DFT results

| Crystal | Space group | Theory | Electronic permittivity by r2SCAN |
|---|---|---|---|
| LiAlO2 | Pna21 | DFT-r2SCAN | 2.66 |